Calculated properties

## CsYW2O8 (P-3m1)
PBEsol results
C33: 22.39 GPa
C44: 11.32 GPa
Hill-averaged Poisson ratio: 0.257
polycrystalline longitudinal sound velocity: 2.957 km/s
isotropic aggregate V_S: 1.691 km/s
Debye temperature Θ_D from the average sound velocity: 201.9 K

## BaAu2Si2 (I4/mmm)
PBEsol results
C33: 142.2 GPa
C44: 59.52 GPa
Hill-averaged Poisson ratio: 0.289
polycrystalline longitudinal sound velocity: 3.980 km/s
isotropic aggregate V_S: 2.167 km/s
Debye temperature Θ_D from the average sound velocity: 262.5 K